formula	functional	remark	log₁₀ of the rate coefficient in cm³ molecule⁻¹ s⁻¹ at 100 °C in the high-pressure limit	log₁₀ of the rate coefficient in cm³ molecule⁻¹ s⁻¹ at 200 °C in the high-pressure limit	log₁₀ of the rate coefficient in cm³ molecule⁻¹ s⁻¹ at 300 °C in the high-pressure limit	log₁₀ of the rate coefficient in cm³ molecule⁻¹ s⁻¹ at 400 °C in the high-pressure limit
gas-phase abstraction Al(CH3CH(CH3)O)(CH3)2 + F → Al(CH3CH(CH3)O)(CH2)(CH3) + HF	transition-state theory with Eckart tunneling on PW6B95-D3(BJ)//ωB97X-D3(BJ)	in ωB97M-V at 300 °C it's limited by collisions, so only an upper bound; overstated, as the saddle lies below the reactants; the pair may be trapped as a complex	-9.3	-9.2	-9.2	-9.1